Calculated properties

| formula | symmetry | system | theory | remark | result |
|---|---|---|---|---|---|
| MgNi5P2 | Immm | (010)-oriented surface, 12.7 Å film | GGA-PBEsol | - | D(E) averaged from about 0.2 eV below to about 0.2 eV above EF 0.625 states/eV per atom |
| HfSn2S2Se4 | - | neutral S vacancy in a sheet, 27-atom cell, from the pure elements | SCAN+rVV10 | doubtful: it includes the strain energy of another functional's geometry | E_form 1.3 eV |
| CsPtF6 | - | thin film exposing the (11-20) face, about 8 Å thick (on the ordered crystal's own axes), with Cl for the outermost F | GGA-PBEsol | - | computed bandgap energy 0.0 eV |
| CdZn6O7 | Imm2 | substitutional Al on the Zn site (site 3 of 3), 1 in 12 | r²SCAN+D4 | - | computed widest band gap in the vicinity of the Fermi level 0.695 eV; computed gap between the highest occupied and lowest unoccupied levels 0.000 eV |
| LaTaGe | - | thin film exposing the (100) face, about 8 Å thick (on the ordered crystal's own axes) | GGA-PBEsol | - | computed bandgap energy 0.0 eV |
| Pt2Cu3Al2 | R3m | (11-20) surface, 6.9 Å film | BEEF-vdW | doubtful: it includes the strain energy of another functional's geometry | E_surf 1.4 J/m² |
| Zn7S6Se | Cm | neutral S vacancy (site 5 of 6), 28-atom cell, from the pure elements | HSE | doubtful: it includes the strain energy of another functional's geometry | E_form 3.9 eV |
| Ba2La2CuAgO8 | Amm2 | - | GGA-PBEsol | doubtful: it relaxed to a cell whose proportions differ from the given one's by over 8% | D(E) averaged from about 0.4 eV below to about 0.4 eV above EF 0.248 states/eV per atom; E_mix (ref. BaLaCuO4 and BaLaAgO4, both I4mm) -6.235 meV per atom |
| Ru2Co | P-3m1 | substitutional Fe on the Ru site, 1 in 18 | r²SCAN+rVV10 | doubtful: it includes the strain energy of another functional's geometry | substitutional energy -0.1 eV |
| Ti12Sn3Pb | Imm2 | - | r²SCAN | - | V/N 18 Å³ per atom |
| SrNi2Ga2 | Fddd | (010)-oriented surface, 7.8 Å film | HSE | - | work function 3.5 eV |
| Ta6RhPt5 | Immm | (001)-oriented surface, 5.9 Å film | SCAN+rVV10 | - | work function 4.8 eV |
| Na2B2Se7 | P-1 | substitutional K on the Na site, 1 in 8 | r²SCAN | - | lattice parameter a 6.813 Å; b 8.242 Å; lattice constant c 11.12 Å; mean dopant-site bond length (CN = 10) 3.497 Å; relative variation of the volume per atom 1.346 % |
| AlIn3N3As | Pm | - | MS1 | - | D(E) averaged from about 0.4 eV below to about 0.4 eV above EF 0.083 states/eV per atom |
| Pt4S3Se5 | - | Bi substituting for Pt (site 4 of 4) in a sheet, 12.5% Bi | GGA-PBEsol | doubtful | work function 4.9 eV |
| Ru2Ir3Zn | P4/mmm | - | PET-OMat-S (machine-learned potential) | - | V/N 14 Å³ per atom |
| Mo3S5Se | P3m1 | substitutional As on the S site (site 2 of 5), 1 in 20 | HSE | - | computed gap between the highest occupied and lowest unoccupied levels 0.000 eV |
| H3OBr | - | neutral H vacancy in a sheet, 35-atom cell | MS-B86bl | doubtful | electron affinity χ 6.1 eV |
| La2PbI2 | P-3m1 | 2D form, 1 layer | HISS+SOC | - | average electron effective mass 0.25 m₀ |
| ScHfRhZn | F-43m | neutral Hf-on-Zn antisite, 32-atom cell | GGA-PBEsol | - | D(E) averaged from about 0.4 eV below to about 0.4 eV above EF 0.775 states/eV per atom |
| Mg3Y3PtCu2 | P-62m | - | GGA-PBEsol | - | V/N 21 Å³ per atom |
| ZrTiN2H2 | P4mm | - | GGA-PBEsol | doubtful: two programs disagree under PBEsol | optical constant n at 589 nm 4.077 |
| LaIr2Al3 | P6/mmm | neutral native Al interstitial, 36-atom cell | MVS | - | D(E) averaged from about 0.4 eV below to about 0.4 eV above EF 0.452 states/eV per atom |
| YNiAl4Ge2 | R-3m | (11-20)-oriented surface, 4.1 Å film | GGA-PBEsol | - | E_surf 1.3 J/m² |